Calculated properties

compound	space group	case	theory	result
HgSeO2F	#14	-	r²SCAN+rVV10	volume 17.6 Å³ per atom
Cs3Sn2Sb2Br	#69	-	r2SCAN	volume 46.7 Å³ per atom
TaRh2B2	P31	-	r2SCAN	formation energy -0.63 eV per atom
NaTi2(AsO4)3	#167	-	HSE06	computed least direct gap 4.32 eV
Mg3InS4	P4/mmm	-	r²SCAN+rVV10	width of the clear window above the lowest plasmon 1.83 eV; width of the hyperbolic range of photon energy 1.40 eV; chroma C* 10; lightness L* 42; redness a* -5; yellowness b* -9
Bi2SI	#166	-	r²SCAN+rVV10	density 7.01 g/cm³; energy above competing phases 57 meV/atom; cohesive energy 2.70 eV/atom; states at Fermi level 0.04 per eV per atom
SrPd2Cd2	#139	wavelength: 633, thickness: 10	r²SCAN, from the optical spectrum	plasma energy of the free electrons 4.94 eV
YCu2Si2	I4/mmm	-	PBEsol	phonon-limited resistivity at 300 K along the best direction 8.67 μΩ cm; ratio of the highest to the lowest resistivity by direction 1.10; phonon-limited resistivity at 77 K by Ziman's formula 1.17 μΩ cm; rise of the phonon-limited resistivity with temperature at 300 K 0.39 % per K; Drude lifetime of the electrons at 300 K 20.2 fs; plasma energy in PBEsol 5.13 eV
ZnAl3	#221	-	r2SCAN	formation energy 0.04 eV per atom
LaCu2Al2	#139	-	r2SCAN	resistivity at 300 K 19.4 μΩ cm
Ti(SeO3)2	#205	-	DD-RSH-CAM with spin-orbit coupling	computed excess of the least direct gap over the band gap by DD-RSH-CAM 0.00 eV
RbK2ScV2O8	#164	-	r2SCAN	volume 15.5 Å³ per atom